Calculated properties

When orthorhombic Sr3CaZn2N4 (Amm2, no. 38) is calculated with PW91 (remark: doubtful: it includes the strain energy of another functional's geometry), the energy of mixing from Ca2ZnN2 and Sr2ZnN2 in the I4/mmm structure is 18.73 meV/atom.
When orthorhombic SrCa3Zn2N4 (Amm2, no. 38) is calculated with PW91 (remark: doubtful: it includes the strain energy of another functional's geometry), the energy of mixing from Ca2ZnN2 and Sr2ZnN2 in the I4/mmm structure is 22.62 meV/atom.